DFT results

hybrid DFT (HSE06) predicts that a Ni interstitial (Niᵢ) in monoclinic hafnium oxide [P2₁/c] (charge +3, spin 1/2, about C1 symmetry, nucleus: O with 4 Hf at 2.15 to 2.34 Å and 1 Ni at 2.42 Å, 2.42 Å from the atom with the most spin) has a principal ¹⁷O hyperfine value (smallest in size) of -13.4 MHz, a principal ¹⁷O hyperfine value (middle in size) of -13.6 MHz, a principal ¹⁷O hyperfine value (largest in size) of -57.9 MHz and a core-polarization part of the isotropic ¹⁷O hyperfine coupling of 12.0 MHz.

hybrid DFT (HSE06) predicts that the Al–H complex (Al_Si–Hᵢ) in low quartz (silica) (charge -1, spin 1/2, about C1 symmetry, nucleus: O with 2 Si at 1.60 to 1.61 Å, 2.34 Å from the atom with the most spin) (remark: this charge is never the stable one) has a principal ¹⁷O hyperfine value (smallest in size) of -26.2 MHz, a principal ¹⁷O hyperfine value (middle in size) of -26.3 MHz, a principal ¹⁷O hyperfine value (largest in size) of -38.6 MHz and a core-polarization part of the isotropic ¹⁷O hyperfine coupling of 2.54 MHz.

hybrid DFT (HSE06) predicts that an aluminum–oxygen divacancy (v_Al–v_O) in θ-alumina (charge +2, spin 3/2, on the Al site with 4 O at a mean 1.77 Å and the O site with 3 Al at a mean 1.83 Å, about Cs symmetry, nucleus: O with 3 Al at 1.75 to 1.85 Å, 2.65 Å from the atom with the most spin, mean of 2 alike) (remark: the ground state is unsure) has a principal ¹⁷O hyperfine value (smallest in size) of -0.57 MHz, a principal ¹⁷O hyperfine value (middle in size) of -1.06 MHz, a principal ¹⁷O hyperfine value (largest in size) of -5.85 MHz and a core-polarization part of the isotropic ¹⁷O hyperfine coupling of 1.39 MHz.